Pt5B2 (C2/c), (11-1) surface by DFT-r2SCAN (remark: perhaps lowered by a distortion) → surface energy γ 1.54 J/m^2
Cs<sub>6</sub>HgO<sub>2</sub> (cesium mercury oxide) (#162), (20-21) slab by r2SCAN+rVV10 → surface energy γ 0.18 J/m^2
GaAl<sub>2</sub>P<sub>3</sub> (gallium aluminum phosphide) (#9), (010) slab by r2SCAN+rVV10 → surface energy γ 1.09 J/m^2
BaLa2ZnO5 (I4/mcm), (111) surface by DFT-r2SCAN → surface energy γ 1.00 J/m^2
filled skutterudite Os<sub>4</sub>CaSb<sub>12</sub>, (110) slab by DFT-r2SCAN → surface energy γ 1.02 J/m^2
MgAl2S4 (P-3m1), (0001) surface by r2SCAN+rVV10 → surface energy γ 0.12 J/m^2
BiInTe<sub>2</sub> (bismuth indium telluride) (#166), (0001) slab by DFT-r2SCAN → surface energy γ 0.20 J/m^2
Bi3InTe4 (R-3m), (0001) surface by r2SCAN+rVV10 → surface energy γ 0.17 J/m^2
Mo-Ir compound MoIr<sub>7</sub> (#225), (211) slab by DFT-r2SCAN → surface energy γ 3.05 J/m^2
Ca<sub>2</sub>TbRuO<sub>6</sub> (calcium terbium ruthenium oxide) (#14), (111) slab by DFT-r2SCAN → surface energy γ 1.29 J/m^2
BiSc<sub>3</sub>Te<sub>2</sub> (bismuth scandium telluride) (#166), (01-18) slab by DFT-r2SCAN → surface energy γ 0.67 J/m^2
MgF2 (Pa-3), (311) surface by DFT-r2SCAN → surface energy γ 0.86 J/m^2
ZnSnSbP (Cc), (010) surface by DFT-r2SCAN → surface energy γ 0.62 J/m^2
Ca-Ag-Ga compound CaAgGa<sub>6</sub> (#123), (100) slab by DFT-r2SCAN → surface energy γ 0.71 J/m^2
GaTi8N4 (I4/m), (310) surface by DFT-r2SCAN → surface energy γ 2.07 J/m^2
Ti<sub>6</sub>CSe<sub>2</sub> (#189), (11-20) slab by DFT-r2SCAN → surface energy γ 1.24 J/m^2